First-principles data

LAK with a full core hole on r2SCAN geometries gives an O atom (neighbours Ga at 1.84 Å (which has 4 O), Zn at 1.94 Å (4 O), Zn at 1.97 Å (4 O), In at 2.52 Å (6 O)) in a-InGaZnO4 cooled at a rate of 270 × 10¹² K/s (sample 5, generated by quenching, no defect introduced, smeared by 1 eV, energy axis anchored to the peak position measured for ZnO) (remark: not checked against measurements; a learned potential made the glass) a cross section at the 1st of 2 maxima in the O K-edge NEXAFS spectrum of 1.41 Mb and a peak absorption cross section at the oxygen K edge (2nd peak out of 2) of 0.37 Mb.